Simulation summary

mBJ gives orthorhombic Ca3 Mg1 O3 S1 (Amm2) a hole effective mass mh* harmonically averaged over directions of 0.965 m_e.
r²SCAN+D3(BJ) gives monoclinic Mo3 S2 Se4 (Cm) a hole effective mass mh* harmonically averaged over directions of 0.833 m_e.
DFT (PBEsol) gives tetragonal Be1 Br4 Cu2 (I-42m) a hole effective mass mh* harmonically averaged over directions of 1.038 m_e, a GH of 13.49 GPa, an E_Hill of 35.13 GPa, a C11 of 40.11 GPa and a C12 of 18.86 GPa.
DFT (r2SCAN) predicts that trigonal Ca2 Mg1 O3 (P-3m1) has a hole effective mass mh* harmonically averaged over directions of 0.945 m_e.
SOGGA gives InAl2As3 (Cc) a hole effective mass mh* harmonically averaged over directions of 0.168 m_e.
DFT (PBEsol) predicts that monoclinic Br1 H1 Na2 O1 (P2_1/m) (remark: doubtful) has a hole effective mass mh* harmonically averaged over directions of 0.893 m_e.
hybrid DFT (HSE06) predicts that ZnCdSn2Sb4 (I-4) has a hole effective mass mh* harmonically averaged over directions of 0.051 m_e and an E_mix (ref. ZnSnSb2 and CdSnSb2, both I-42d) of 4.167 meV/atom.
mBJ gives cubic Al4 La3 O12 Sc1 (Im-3m) (remark: doubtful) a hole effective mass mh* harmonically averaged over directions of 0.974 m_e.
mBJ predicts that Cd4TeSe2S (Cm) has a hole effective mass mh* harmonically averaged over directions of 0.481 m_e.
r²SCAN-L gives rhombohedral Br1 Ca4 I1 N2 (R-3m) (remark: doubtful) a hole effective mass mh* harmonically averaged over directions of 0.894 m_e.
hybrid DFT (HSE06) gives AgAsO3 (C2/m) (remark: doubtful) a hole effective mass mh* harmonically averaged over directions of 1.012 m_e.
rev-vdW-DF2 predicts that an isolated sheet of trigonal SnO2 (tin(IV) oxide) (P-3m1) (3-layer slab) (remark: doubtful) has a hole effective mass mh* harmonically averaged over directions of 5.251 m_e.